Computed values

[r2SCAN+SOC] Au₂AgSn₄ (space group R-3m): volume = 23.9 Å³ per atom
[HISS] LiAgSc₂Se₄ (space group I-4): computed band gap = 3.16 eV